We ran r2SCAN on CeGaSi2 (P-3m1) and found that its volume is 21 Å³ per atom.

We ran r2SCAN+U on RbCuCoF7 (Pm) and found that its volume is 14 Å³ per atom.